## reaction Al(Me-amd)(CH3)* → Al(Me-amd)* + CH3* on Al-terminated Ni2Al3(10-11), Me-amd: N,N'-dimethylacetamidinate
harmonic transition-state theory on RPBE//rev-vdW-DF2 results
remark: the saddle has no imaginary mode on a rigid slab
log10 k_fwd (s⁻¹) at 200 °C: -6.0
log10 k_fwd (s⁻¹) at 300 °C: -2.9
log10 k_fwd (s⁻¹) at 400 °C: -0.7
log₁₀(k_−1/s⁻¹), reverse step, per site with θ = 1 for each reacting adsorbate, T = 300 °C: 1.1

## CCCHCHCO(ads) → CHCHCC(ads) + CO(ads) on Rh(100)
harmonic transition-state theory on rev-vdW-DF2 results
remark: this method missed its lab check on barriers
log10 k_fwd (s⁻¹) at 200 °C: 8.0
log10 k_fwd (s⁻¹) at 300 °C: 9.0
log10 k_fwd (s⁻¹) at 400 °C: 9.8
log₁₀(k_−1/s⁻¹), reverse step, per site with θ = 1 for each reacting adsorbate, T = 300 °C: 3.2

## reaction ScCp2Cl* → Sc(cyclo[CCHCHCHCH])CpCl* + H* on Al/Sc-terminated Al3Sc(111) precovered with 3.4 CH3CH(CH2)CH3 per nm², in-plane cell area 2.03 nm²
harmonic transition-state theory on rev-vdW-DF2 results
remark: this method missed its lab check on clean surfaces' barriers; may be too fast, as any rise to the separated fragments isn't counted
log10 k_fwd (s⁻¹) at 200 °C: -3.3
log10 k_fwd (s⁻¹) at 300 °C: -0.7
log10 k_fwd (s⁻¹) at 400 °C: 1.2
log10(sr) at 300 °C, with sr the reactive sticking coefficient without blocking by the layer: -14.1

## the reaction CH4* → CH3* + H* on Si-terminated tetragonal WSi2(112) precovered with 4.8 CH3 per nm², 1.24 nm² cell
harmonic transition-state theory on RPBE//rev-vdW-DF2 results
log10 k_fwd (s⁻¹) at 200 °C: -16.3
log10 k_fwd (s⁻¹) at 300 °C: -11.7
log10 k_fwd (s⁻¹) at 400 °C: -8.4
log₁₀(k_−1/s⁻¹), reverse step, per site with θ = 1 for each reacting adsorbate, T = 300 °C: 0.7
log10(sr) at 300 °C, with sr the reactive sticking coefficient without blocking by the layer: -25.8

## reaction Cu(cyclo[CH2CH2CHCHCH2CHCHCH])(hfac)* → Cu(hfac)* + cyclo[CH2CH2CHCHCH2CHCHCH]* on Al/Cu-terminated θ-CuAl2(101), hfac: hexafluoroacetylacetonate
harmonic transition-state theory on r2SCAN+rVV10//rev-vdW-DF2 results
remark: the same calculation in rev-vdW-DF2 missed its lab check on barriers; a bond is so stretched that an adsorbate may be little more than its pieces
log10 k_fwd (s⁻¹) at 200 °C: 8.5
log10 k_fwd (s⁻¹) at 300 °C: 9.2
log10 k_fwd (s⁻¹) at 400 °C: 9.7

## SiBr3N(CH3)2* → SiBr2N(CH3)2* + Br* on Si-terminated HfSi(210) (b < c < a)
harmonic transition-state theory on rev-vdW-DF2 results
remark: this method missed its lab check on barriers; the saddle is mainly another motion than the bond's breaking
log10 k_fwd (s⁻¹) at 200 °C: 9.8
log10 k_fwd (s⁻¹) at 300 °C: 10.1
log10 k_fwd (s⁻¹) at 400 °C: 10.2
log10 γ at 300 °C, γ = reaction probability per gas-surface collision: 0.0

## *CH2 → *CH + *H over Ir(100)
harmonic transition-state theory on r2SCAN+rVV10//rev-vdW-DF2 results
remark: the same calculation in rev-vdW-DF2 missed its lab check on barriers
log10 k_fwd (s⁻¹) at 200 °C: 12.6
log10 k_fwd (s⁻¹) at 300 °C: 12.8
log10 k_fwd (s⁻¹) at 400 °C: 12.9
log₁₀(k_−1/s⁻¹), reverse step, per site with θ = 1 for each reacting adsorbate, T = 300 °C: 3.3

## elementary step *Si2Cl6 → *SiCl2SiCl3 + *Cl on the Ni/Si-terminated (010) facet of NiSi in the cell setting with b < a < c
harmonic transition-state theory on rev-vdW-DF2 results
remark: this method missed its lab check on barriers; DFT didn't follow the whole path
log10 k_fwd (s⁻¹) at 200 °C: 9.5
log10 k_fwd (s⁻¹) at 300 °C: 9.9
log10 k_fwd (s⁻¹) at 400 °C: 10.3
log₁₀(k_−1/s⁻¹), reverse step, per site with θ = 1 for each reacting adsorbate, T = 300 °C: -2.7
log10 γ at 300 °C, γ = reaction probability per gas-surface collision: -2.7

## O2* → 2 O* over diene-covered Ru(10-15) at a dmbd density of 1.2 nm⁻², 1.69 nm² cell, dmbd: 2,3-dimethylbutadiene
harmonic transition-state theory on rev-vdW-DF2 results
remark: this method missed its lab check on clean surfaces' barriers; an adsorbed state may be short-lived; it may split as it lands
log10 k_fwd (s⁻¹) at 200 °C: 13.0
log10 k_fwd (s⁻¹) at 300 °C: 13.0
log10 k_fwd (s⁻¹) at 400 °C: 13.0

## surface step Si3H8* + Br* → SiH3SiH2SiH2* + HBr* on the Si/Ti-terminated (131) surface of C54 TiSi2, indexed with a < b < c
harmonic transition-state theory on optB88-vdW//rev-vdW-DF2 results
remark: the same calculation in rev-vdW-DF2 missed its lab check on barriers; the saddle has no imaginary mode on a rigid slab; close to its periodic image, so may depend on the cell's size
common logarithm of the rate constant of the forward reaction in s⁻¹ per site, at 200 °C and unit coverages: -9.7
common logarithm of the rate constant of the forward reaction in s⁻¹ per site, at 300 °C and unit coverages: -5.7
common logarithm of the rate constant of the forward reaction in s⁻¹ per site, at 400 °C and unit coverages: -2.9

## reaction AlH3Cl* → AlH2Cl* + H* on Al-terminated D023-ZrAl3(110)
harmonic transition-state theory on optB88-vdW//rev-vdW-DF2 results
remark: the same calculation in rev-vdW-DF2 missed its lab check on barriers
log10 k_fwd (s⁻¹) at 200 °C: 13.0
log10 k_fwd (s⁻¹) at 300 °C: 13.1
log10 k_fwd (s⁻¹) at 400 °C: 13.1
log₁₀(k_−1/s⁻¹), reverse step, per site with θ = 1 for each reacting adsorbate, T = 300 °C: 9.9

## the reaction HCN* → CH* + N* on Si-terminated TaSi2(10-12) precovered with 7.9 Si per nm², 1.53 nm² cell
harmonic transition-state theory on r2SCAN+rVV10//rev-vdW-DF2 results
remark: the same calculation in rev-vdW-DF2 missed its lab check on clean surfaces' barriers
log10 k_fwd (s⁻¹) at 200 °C: 2.6
log10 k_fwd (s⁻¹) at 300 °C: 4.4
log10 k_fwd (s⁻¹) at 400 °C: 5.7
log10 γ at 300 °C, γ = reaction probability per gas-surface collision: 0.0